Calculated properties

crystal & case & method & remark & excess normal force per unit width per face along the 5.06 Å cell edge (positive in tension) [N/m] & half the slab's total excess 2D stress perpendicular to the 5.06 Å lattice vector (tensile positive) [N/m] & magnitude of the excess shear stress per face along the 5.06 Å cell edge [N/m] \\
\hline
freestanding (001)-oriented ZrO2 thin film 6 cation layers thick, cut from the ferroelectric orthorhombic Pca2_1 phase & polar c axis, 1 H2O adsorbed on each surface per 27 Å² cell, surfaces labeled by the as-cut polarization & r²SCAN+rVV10 & not checked against measurements; the film left that phase as it relaxed, and what it became depends on the search & -1.36 & 3.93 & 0.85 \\
free-standing (001) slab of tetragonal (P42/nmc) Hf0.5Zr0.5O2 with 6 cation layers & indexing cell: 3.6 × 3.6 × 5.2 Å, cation order: alternating Hf/Zr planes, NH3 coverage: 1 per 26 Å² cell on each face & r²SCAN+rVV10 & not checked against measurements; the film left that phase as it relaxed, and what it became depends on the search & -3.60 & -2.21 & 4.72 \\